First-principles data

DFT-r2SCAN predicts that an O atom (bonded to 1 Ga and 3 Zn; 3.46 Å from the defect) (the higher in shift of 2 such) at an O vacancy holding two H (charge +2; as one H on metal and a hydroxyl; the missing O was bonded to 2 Ga and 1 Zn; nearest metals Ga at 1.9 Å, Ga at 1.9 Å, Ga at 2.9 Å, Zn at 3.0 Å and Zn at 3.3 Å) in amorphous ternary oxide containing gallium and zinc in a mole ratio of 1 to 2 (remark: not checked against measurements; a learned potential made the glass; without the cell's charged background, about 0.2 eV higher per unit of positive charge; with the core hole its sign may differ) has an initial-state O 1s binding-energy shift (relative to its element's mean in the defect-free film) of 0.69 eV and an initial-state O 1s binding-energy shift (relative to the same atom without the defect) of 0.03 eV.

DFT-r2SCAN gives an O atom (bonded to 1 Ga and 2 Zn; to 2 Ga and 2 Zn without the defect; 1.90 Å from the defect) at an O vacancy (charge +2; the missing O was bonded to 2 Ga and 1 Zn; nearest metals Ga at 1.9 Å, Zn at 2.0 Å, Ga at 2.7 Å, Ga at 3.3 Å and Zn at 3.4 Å) in amorphous ternary oxide containing gallium and zinc in a mole ratio of 1 to 1 (remark: not checked against measurements; a learned potential made the glass; without the cell's charged background, about 0.2 eV higher per unit of positive charge; with the core hole its sign may differ) an initial-state O 1s binding-energy shift (relative to its element's mean in the defect-free film) of 0.34 eV and an initial-state O 1s binding-energy shift (relative to the same atom without the defect) of 0.34 eV.

DFT-r2SCAN gives an O atom (neighbours Ga at 2.02 Å (which has 5 O), In at 2.19 Å (5 O), In at 2.30 Å (6 O), In at 2.37 Å (6 O)) in amorphous In-Ga oxide (In:Ga = 3:1) (defect-free, quenched sample 6) (remark: not checked against measurements; a learned potential made the glass) an initial-state O 1s binding-energy shift (relative to its element's mean in the defect-free film) of 0.39 eV.

DFT-r2SCAN predicts that an O atom (bonded to 4 In; 3.19 Å from the defect) at an O vacancy (charge 0; the missing O was bonded to 3 In; nearest metals In at 1.7 Å, In at 1.8 Å, In at 2.1 Å, In at 3.5 Å and In at 3.8 Å) in amorphous ternary oxide containing indium and zinc in a mole ratio of 5 to 1 (remark: not checked against measurements; a learned potential made the glass; it may ionize in a larger cell; with the core hole its sign may differ) has an initial-state O 1s binding-energy shift (relative to its element's mean in the defect-free film) of 0.30 eV and an initial-state O 1s binding-energy shift (relative to the same atom without the defect) of -0.18 eV.

DFT-r2SCAN gives an O atom (bonded to 2 In and 1 Ga; to 3 In and 1 Ga without the defect; 3.87 Å from the defect) at an O vacancy holding one H (charge -1; as H on metal; the missing O was bonded to 3 In; nearest metals In at 1.9 Å, In at 2.0 Å, In at 2.4 Å, In at 3.0 Å and Ga at 3.5 Å) in amorphous In-Ga-Zn oxide (In:Ga:Zn = 3:2:1) (remark: not checked against measurements; a learned potential made the glass; metals trap two of the electrons, and in HSE06 such forms are almost never as stable as charge +1; without the cell's charged background, about 0.2 eV higher per unit of positive charge; with the core hole its sign may differ) an initial-state O 1s binding-energy shift (relative to its element's mean in the defect-free film) of -0.11 eV and an initial-state O 1s binding-energy shift (relative to the same atom without the defect) of -0.38 eV.

DFT-r2SCAN gives an O atom (neighbours Ga at 1.83 Å (which has 4 O), In at 2.06 Å (5 O), In at 2.08 Å (6 O); 2.65 Å from the defect) at an O vacancy holding one H (charge -1; as H on metal; the missing O was bonded to 1 In, 1 Ga and 1 Zn; nearest metals Ga at 1.5 Å, Zn at 1.7 Å, In at 2.3 Å, Zn at 3.0 Å and Zn at 3.3 Å) in a-InGaZnO4 (low density, 5.24 g/cc) (remark: not checked against measurements; a learned potential made the glass; it may ionize in a larger cell; metals trap two of the electrons, and in HSE06 such forms are almost never as stable as charge +1; without the cell's charged background, about 0.2 eV higher per unit of positive charge; with the core hole its sign may differ) an initial-state O 1s binding-energy shift (relative to its element's mean in the defect-free film) of -0.04 eV and an initial-state O 1s binding-energy shift (relative to the same atom without the defect) of -0.71 eV.

DFT-r2SCAN gives an O atom (bonded to 1 In and 2 Zn; to 1 In and 3 Zn without the defect; 1.53 Å from the defect) at interstitial H (charge -1; as a hydroxyl; nearest metals Zn at 2.3 Å, Zn at 2.5 Å, Zn at 2.7 Å, In at 2.7 Å and In at 2.7 Å) in amorphous ternary oxide containing indium and zinc in a mole ratio of 1 to 3 (remark: not checked against measurements; a learned potential made the glass; it may ionize in a larger cell; metals trap two of the electrons, and in HSE06 such forms are almost never as stable as charge +1; without the cell's charged background, about 0.2 eV higher per unit of positive charge; with the core hole its sign may differ) an initial-state O 1s binding-energy shift (relative to its element's mean in the defect-free film) of -0.16 eV and an initial-state O 1s binding-energy shift (relative to the same atom without the defect) of -1.08 eV.

DFT-r2SCAN gives an O atom (bonded to 1 In, 1 Ga and 1 Zn; 3.41 Å from the defect) at interstitial H (charge +1; as a hydroxyl; nearest metals Ga at 2.5 Å, Ga at 2.5 Å, Ga at 3.3 Å, Zn at 3.4 Å and Ga at 3.5 Å) in amorphous In-Ga-Zn-O (In:Ga:Zn = 1:3:2) (remark: not checked against measurements; a learned potential made the glass; without the cell's charged background, about 0.2 eV higher per unit of positive charge; with the core hole its sign may differ) an initial-state O 1s binding-energy shift (relative to its element's mean in the defect-free film) of 0.31 eV and an initial-state O 1s binding-energy shift (relative to the same atom without the defect) of 0.06 eV.

DFT-r2SCAN gives an O atom (bonded to 4 In; 3.75 Å from the defect) at interstitial H (charge +1; as a hydroxyl; nearest metals In at 2.6 Å, Zn at 2.6 Å, In at 2.6 Å, In at 2.7 Å and In at 3.2 Å) in amorphous ternary oxide containing indium and zinc in a mole ratio of 1 to 1 (remark: not checked against measurements; a learned potential made the glass; without the cell's charged background, about 0.2 eV higher per unit of positive charge; with the core hole its sign may differ) an initial-state O 1s binding-energy shift (relative to its element's mean in the defect-free film) of -0.07 eV and an initial-state O 1s binding-energy shift (relative to the same atom without the defect) of -0.26 eV.

DFT-r2SCAN predicts that an O atom (bonded to 2 In and 2 Zn; 3.31 Å from the defect) at an O vacancy holding two H (charge +2; as one H on metal and a hydroxyl; the missing O was bonded to 2 In and 2 Zn; nearest metals In at 1.9 Å, Zn at 2.1 Å, Zn at 2.2 Å, Ga at 3.1 Å and In at 3.2 Å) in amorphous In-Ga-Zn-O (In:Ga:Zn = 1:1:4) (remark: not checked against measurements; a learned potential made the glass; without the cell's charged background, about 0.2 eV higher per unit of positive charge; with the core hole its sign may differ) has an initial-state O 1s binding-energy shift (relative to its element's mean in the defect-free film) of 0.41 eV and an initial-state O 1s binding-energy shift (relative to the same atom without the defect) of 0.29 eV.

DFT-r2SCAN predicts that an O atom (neighbours Zn at 1.96 Å (which has 4 O), Zn at 1.97 Å (4 O), Zn at 2.02 Å (4 O), In at 2.15 Å (3 O); 3.09 Å from the defect) at an O vacancy holding one H (charge -1; as H on metal; the missing O was bonded to 2 In and 2 Zn; nearest metals Zn at 1.8 Å, Zn at 2.0 Å, In at 2.3 Å, In at 2.7 Å and Zn at 3.4 Å) in amorphous ternary oxide containing indium and zinc in a mole ratio of 1 to 5 (remark: not checked against measurements; a learned potential made the glass; it may ionize in a larger cell; metals trap two of the electrons, and in HSE06 such forms are almost never as stable as charge +1; without the cell's charged background, about 0.2 eV higher per unit of positive charge; with the core hole its sign may differ) has an initial-state O 1s binding-energy shift (relative to its element's mean in the defect-free film) of -0.06 eV and an initial-state O 1s binding-energy shift (relative to the same atom without the defect) of -0.33 eV.

DFT-r2SCAN predicts that an O atom (neighbours Zn at 1.91 Å (which has 3 O), Zn at 2.00 Å (5 O), Zn at 2.04 Å (4 O), Zn at 2.20 Å (5 O); 2.49 Å from the defect) at an O vacancy holding one H (charge +1; as H on metal; the missing O was bonded to 4 Zn; nearest metals Zn at 1.8 Å, Zn at 1.8 Å, Zn at 2.0 Å, Zn at 2.4 Å and Zn at 3.1 Å) in amorphous ternary oxide containing indium and zinc in a mole ratio of 1 to 2 (remark: not checked against measurements; a learned potential made the glass; without the cell's charged background, about 0.2 eV higher per unit of positive charge; with the core hole its sign may differ) has an initial-state O 1s binding-energy shift (relative to its element's mean in the defect-free film) of 0.36 eV and an initial-state O 1s binding-energy shift (relative to the same atom without the defect) of 0.38 eV.

DFT-r2SCAN predicts that an O atom (bonded to 2 Ga and 1 Zn; 2.66 Å from the defect) at an O vacancy (charge 0; the missing O was bonded to 2 Ga and 1 Zn; nearest metals Ga at 1.2 Å, Ga at 1.6 Å, Zn at 2.5 Å, Ga at 3.1 Å and Ga at 3.3 Å) in amorphous ternary oxide containing gallium and zinc in a mole ratio of 5 to 1 (remark: not checked against measurements; a learned potential made the glass; with the core hole its sign may differ) has an initial-state O 1s binding-energy shift (relative to its element's mean in the defect-free film) of -0.18 eV and an initial-state O 1s binding-energy shift (relative to the same atom without the defect) of -0.18 eV.

DFT-r2SCAN gives an O atom (bonded to 1 In, 1 Ga and 2 Zn; 3.04 Å from the defect) at an O vacancy holding one H (charge +1; as H on metal; the missing O was bonded to 1 Ga and 2 Zn; nearest metals Zn at 1.8 Å, Ga at 1.8 Å, Ga at 2.8 Å, Zn at 2.9 Å and Zn at 3.4 Å) in amorphous In-Ga-Zn-O (In:Ga:Zn = 1:3:6) (remark: not checked against measurements; a learned potential made the glass; without the cell's charged background, about 0.2 eV higher per unit of positive charge; with the core hole its sign may differ) an initial-state O 1s binding-energy shift (relative to its element's mean in the defect-free film) of 0.21 eV and an initial-state O 1s binding-energy shift (relative to the same atom without the defect) of 0.09 eV.

DFT-r2SCAN gives an O atom (bonded to 2 Ga and 1 Zn; 2.85 Å from the defect) at an O vacancy (charge 0; the missing O was bonded to 2 Ga and 1 Zn; nearest metals Ga at 1.4 Å, Ga at 1.6 Å, Zn at 2.4 Å, Ga at 3.1 Å and Ga at 3.3 Å) in amorphous ternary oxide containing gallium and zinc in a mole ratio of 2 to 1 (remark: not checked against measurements; a learned potential made the glass; with the core hole its sign may differ) an initial-state O 1s binding-energy shift (relative to its element's mean in the defect-free film) of -0.31 eV and an initial-state O 1s binding-energy shift (relative to the same atom without the defect) of -0.32 eV.

DFT-r2SCAN predicts that an O atom (bonded to 3 In and 1 Zn; 2.56 Å from the defect) at an O vacancy with one H 3.5 Å away (charge -1; as H on metal; the missing O was bonded to 3 In and 1 Zn; the metals nearest to the vacant site are In at 1.9 Å, In at 2.2 Å, In at 2.2 Å, In at 2.4 Å and Zn at 2.9 Å) in amorphous In-Ga-Zn-O (In:Ga:Zn = 4:2:3) (remark: not checked against measurements; a learned potential made the glass; it may ionize in a larger cell; metals trap two of the electrons, and in HSE06 such forms are almost never as stable as charge +1; without the cell's charged background, about 0.2 eV higher per unit of positive charge; with the core hole its sign may differ) has an initial-state O 1s binding-energy shift (relative to its element's mean in the defect-free film) of 0.04 eV and an initial-state O 1s binding-energy shift (relative to the same atom without the defect) of 0.42 eV.

DFT-r2SCAN gives an O atom (bonded to 3 In; 3.22 Å from the defect) at interstitial H (charge +1; as a hydroxyl; nearest metals In at 2.7 Å, Zn at 2.9 Å, In at 3.0 Å, Zn at 3.0 Å and In at 3.0 Å) in amorphous In-Ga-Zn oxide (In:Ga:Zn = 2:2:1) (remark: not checked against measurements; a learned potential made the glass; includes a lasting rearrangement of the glass; without the cell's charged background, about 0.2 eV higher per unit of positive charge; with the core hole its sign may differ) an initial-state O 1s binding-energy shift (relative to its element's mean in the defect-free film) of -0.59 eV and an initial-state O 1s binding-energy shift (relative to the same atom without the defect) of -0.14 eV.

DFT-r2SCAN gives an O atom (bonded to 1 In, 1 Ga and 2 Zn; 3.82 Å from the defect) at an O vacancy holding one H (charge -1; as H on metal; the missing O was bonded to 1 In, 1 Ga and 1 Zn; nearest metals Zn at 1.5 Å, Ga at 1.8 Å, In at 2.0 Å, Ga at 2.7 Å and Zn at 3.5 Å) in amorphous In-Ga-Zn-O (In:Ga:Zn = 2:1:1) (remark: not checked against measurements; a learned potential made the glass; the structure isn't a minimum in HSE06; it may ionize in a larger cell; metals trap two of the electrons, and in HSE06 such forms are almost never as stable as charge +1; without the cell's charged background, about 0.2 eV higher per unit of positive charge; with the core hole its sign may differ) an initial-state O 1s binding-energy shift (relative to its element's mean in the defect-free film) of -0.17 eV and an initial-state O 1s binding-energy shift (relative to the same atom without the defect) of -0.08 eV.

DFT-r2SCAN predicts that an O atom (neighbours Zn at 1.90 Å (which has 4 O), Zn at 1.95 Å (4 O), Zn at 1.96 Å (4 O), In at 2.16 Å (6 O); 2.7 Å from the defect) at an O vacancy holding one H (charge -1; as H on metal; the missing O was bonded to 2 In, 1 Ga and 1 Zn; nearest metals In at 1.8 Å, In at 2.2 Å, Ga at 2.4 Å, Zn at 2.8 Å and Zn at 3.4 Å) in amorphous In-Ga-Zn-O (In:Ga:Zn = 2:1:3) (remark: not checked against measurements; a learned potential made the glass; it may ionize in a larger cell; metals trap two of the electrons, and in HSE06 such forms are almost never as stable as charge +1; includes a lasting rearrangement of the glass; without the cell's charged background, about 0.2 eV higher per unit of positive charge; with the core hole its sign may differ) has an initial-state O 1s binding-energy shift (relative to its element's mean in the defect-free film) of 0.10 eV and an initial-state O 1s binding-energy shift (relative to the same atom without the defect) of -0.40 eV.

DFT-r2SCAN gives an O atom (bonded to 3 In and 1 Ga; 3.06 Å from the defect) at interstitial H (charge +1; as a hydroxyl; nearest metals Ga at 2.5 Å, In at 2.6 Å, Ga at 2.7 Å, Ga at 2.8 Å and In at 3.2 Å) in amorphous ternary oxide containing indium and gallium in a mole ratio of 1 to 2 (remark: not checked against measurements; a learned potential made the glass; without the cell's charged background, about 0.2 eV higher per unit of positive charge; with the core hole its sign may differ) an initial-state O 1s binding-energy shift (relative to its element's mean in the defect-free film) of 0.32 eV and an initial-state O 1s binding-energy shift (relative to the same atom without the defect) of 0.14 eV.

DFT-r2SCAN predicts that an O atom (bonded to 3 In and 1 Zn; 2.58 Å from the defect) at interstitial H (charge -1; as a hydroxyl; nearest metals Zn at 2.5 Å, Zn at 2.6 Å, In at 2.7 Å, In at 2.8 Å and In at 2.9 Å) in amorphous In-Zn oxide (In:Zn = 2:1) (remark: not checked against measurements; a learned potential made the glass; metals trap two of the electrons, and in HSE06 such forms are almost never as stable as charge +1; includes a lasting rearrangement of the glass; without the cell's charged background, about 0.2 eV higher per unit of positive charge; with the core hole its sign may differ) has an initial-state O 1s binding-energy shift (relative to its element's mean in the defect-free film) of -0.62 eV and an initial-state O 1s binding-energy shift (relative to the same atom without the defect) of -0.23 eV.

DFT-r2SCAN gives an O atom (bonded to 2 In and 2 Ga; 2.92 Å from the defect) at interstitial H (charge -1; as H on metal; nearest metals In at 1.9 Å, Ga at 1.9 Å, Zn at 2.6 Å, Ga at 2.8 Å and Zn at 3.1 Å) in amorphous In-Ga-Zn oxide (In:Ga:Zn = 1:4:1) (remark: not checked against measurements; a learned potential made the glass; usually not the lowest form at this charge; includes a lasting rearrangement of the glass; without the cell's charged background, about 0.2 eV higher per unit of positive charge; with the core hole its sign may differ) an initial-state O 1s binding-energy shift (relative to its element's mean in the defect-free film) of 0.32 eV and an initial-state O 1s binding-energy shift (relative to the same atom without the defect) of -0.07 eV.

DFT-r2SCAN gives an O atom (bonded to 1 In and 3 Zn; 3.88 Å from the defect) at interstitial H (charge -1; as a hydroxyl; nearest metals In at 2.5 Å, In at 2.5 Å, Zn at 2.5 Å, In at 2.6 Å and In at 2.7 Å) in amorphous In-Ga-Zn-O (In:Ga:Zn = 5:1:3) (remark: not checked against measurements; a learned potential made the glass; it may ionize in a larger cell; metals trap two of the electrons, and in HSE06 such forms are almost never as stable as charge +1; includes a lasting rearrangement of the glass; without the cell's charged background, about 0.2 eV higher per unit of positive charge; with the core hole its sign may differ) an initial-state O 1s binding-energy shift (relative to its element's mean in the defect-free film) of 0.04 eV and an initial-state O 1s binding-energy shift (relative to the same atom without the defect) of 0.20 eV.

DFT-r2SCAN gives an O atom (bonded to 3 In and 1 Ga; 3.29 Å from the defect) at interstitial H (charge -1; as a hydroxyl; nearest metals In at 2.6 Å, In at 2.6 Å, Ga at 2.8 Å, Ga at 2.9 Å and In at 2.9 Å) in amorphous ternary oxide containing indium and gallium in a mole ratio of 2 to 1 (remark: not checked against measurements; a learned potential made the glass; it may ionize in a larger cell; metals trap two of the electrons, and in HSE06 such forms are almost never as stable as charge +1; includes a lasting rearrangement of the glass; without the cell's charged background, about 0.2 eV higher per unit of positive charge; with the core hole its sign may differ) an initial-state O 1s binding-energy shift (relative to its element's mean in the defect-free film) of 0.10 eV and an initial-state O 1s binding-energy shift (relative to the same atom without the defect) of -0.08 eV.

DFT-r2SCAN predicts that an O atom (bonded to 1 Ga and 2 Zn; 2.85 Å from the defect) at interstitial H (charge -1; as H on metal; nearest metals Zn at 1.5 Å, Zn at 2.0 Å, Zn at 2.7 Å, Zn at 2.8 Å and Zn at 3.0 Å) in amorphous ternary oxide containing gallium and zinc in a mole ratio of 1 to 5 (remark: not checked against measurements; a learned potential made the glass; usually not the lowest form at this charge; without the cell's charged background, about 0.2 eV higher per unit of positive charge; with the core hole its sign may differ) has an initial-state O 1s binding-energy shift (relative to its element's mean in the defect-free film) of -0.41 eV and an initial-state O 1s binding-energy shift (relative to the same atom without the defect) of -0.05 eV.

DFT-r2SCAN gives an O atom (bonded to 2 In and 1 Ga; 2.57 Å from the defect) at interstitial H (charge -1; as a hydroxyl; nearest metals In at 2.6 Å, In at 2.7 Å, In at 2.7 Å, In at 3.0 Å and In at 3.1 Å) in amorphous In-Ga-Zn-O (In:Ga:Zn = 4:1:1) (remark: not checked against measurements; a learned potential made the glass; it may ionize in a larger cell; metals trap two of the electrons, and in HSE06 such forms are almost never as stable as charge +1; without the cell's charged background, about 0.2 eV higher per unit of positive charge; with the core hole its sign may differ) an initial-state O 1s binding-energy shift (relative to its element's mean in the defect-free film) of -0.27 eV and an initial-state O 1s binding-energy shift (relative to the same atom without the defect) of -0.09 eV.

DFT-r2SCAN predicts that an O atom (bonded to 3 In and 1 Zn; 2.88 Å from the defect) at interstitial H (charge -1; as H on metal; nearest metals Ga at 1.9 Å, In at 1.9 Å, Ga at 3.0 Å, Ga at 3.2 Å and Ga at 3.3 Å) in amorphous In-Ga-Zn-O (In:Ga:Zn = 2:3:1) (remark: not checked against measurements; a learned potential made the glass; usually not the lowest form at this charge; without the cell's charged background, about 0.2 eV higher per unit of positive charge; with the core hole its sign may differ) has an initial-state O 1s binding-energy shift (relative to its element's mean in the defect-free film) of -0.07 eV and an initial-state O 1s binding-energy shift (relative to the same atom without the defect) of -0.28 eV.

DFT-r2SCAN gives an O atom (bonded to 1 In, 1 Ga and 1 Zn; 3.77 Å from the defect) at interstitial H (charge -1; as a hydroxyl; nearest metals Ga at 2.3 Å, Zn at 2.4 Å, In at 2.9 Å, Zn at 3.1 Å and In at 3.3 Å) in amorphous In-Ga-Zn oxide (In:Ga:Zn = 2:1:2) (remark: not checked against measurements; a learned potential made the glass; the structure isn't a minimum in HSE06; metals trap two of the electrons, and in HSE06 such forms are almost never as stable as charge +1; includes a lasting rearrangement of the glass; without the cell's charged background, about 0.2 eV higher per unit of positive charge; with the core hole its sign may differ) an initial-state O 1s binding-energy shift (relative to its element's mean in the defect-free film) of -0.26 eV and an initial-state O 1s binding-energy shift (relative to the same atom without the defect) of 0.10 eV.

DFT-r2SCAN predicts that an O atom (bonded to 4 In; 2.75 Å from the defect) at an O vacancy with one H 3.3 Å away (charge -1; as H on metal; the missing O was bonded to 3 In and 1 Zn; the metals nearest to the vacant site are In at 1.7 Å, In at 2.1 Å, In at 2.5 Å, In at 2.7 Å and Zn at 3.7 Å) in amorphous In-Ga-Zn-O (In:Ga:Zn = 3:1:2) (remark: not checked against measurements; a learned potential made the glass; it may ionize in a larger cell; metals trap two of the electrons, and in HSE06 such forms are almost never as stable as charge +1; without the cell's charged background, about 0.2 eV higher per unit of positive charge; with the core hole its sign may differ) has an initial-state O 1s binding-energy shift (relative to its element's mean in the defect-free film) of -0.26 eV and an initial-state O 1s binding-energy shift (relative to the same atom without the defect) of -0.01 eV.

DFT-r2SCAN predicts that an O atom (neighbours Zn at 1.94 Å (which has 4 O), Ga at 1.99 Å (4 O), In at 2.10 Å (4 O), Zn at 2.11 Å (5 O); 2.41 Å from the defect) at an O vacancy (charge +2; the missing O was bonded to 1 In, 1 Ga and 1 Zn; nearest metals Zn at 2.5 Å, In at 2.8 Å, Ga at 2.9 Å, Ga at 3.2 Å and Zn at 3.3 Å) in amorphous In-Ga-Zn-O (In:Ga:Zn = 1:2:1) (remark: not checked against measurements; a learned potential made the glass; without the cell's charged background, about 0.2 eV higher per unit of positive charge; with the core hole its sign may differ) has an initial-state O 1s binding-energy shift (relative to its element's mean in the defect-free film) of 0.75 eV and an initial-state O 1s binding-energy shift (relative to the same atom without the defect) of 0.65 eV.

DFT-r2SCAN predicts that an O atom (bonded to 3 In; 2.73 Å from the defect) at an O vacancy (charge +2; the missing O was bonded to 2 In and 1 Zn; nearest metals In at 2.4 Å, Zn at 2.5 Å, In at 2.6 Å, In at 3.3 Å and In at 3.6 Å) in amorphous In-Ga-Zn-O (In:Ga:Zn = 10:1:1) (remark: not checked against measurements; a learned potential made the glass; the structure isn't a minimum in HSE06; includes a lasting rearrangement of the glass; without the cell's charged background, about 0.2 eV higher per unit of positive charge; with the core hole its sign may differ) has an initial-state O 1s binding-energy shift (relative to its element's mean in the defect-free film) of -0.10 eV and an initial-state O 1s binding-energy shift (relative to the same atom without the defect) of -0.06 eV.

DFT-r2SCAN predicts that an O atom (bonded to 3 Ga; 1.35 Å from the defect) at an O vacancy with two H 4.2 and 7.2 Å away (charge +2; as one H on metal and a hydroxyl; the missing O was bonded to 3 Ga; the metals nearest to the vacant site are Ga at 1.9 Å, Ga at 2.2 Å, Ga at 2.3 Å, Ga at 3.0 Å and Ga at 3.0 Å) in amorphous ternary oxide containing indium and gallium in a mole ratio of 1 to 5 (remark: not checked against measurements; a learned potential made the glass; without the cell's charged background, about 0.2 eV higher per unit of positive charge; with the core hole its sign may differ) has an initial-state O 1s binding-energy shift (relative to its element's mean in the defect-free film) of 0.35 eV and an initial-state O 1s binding-energy shift (relative to the same atom without the defect) of 0.82 eV.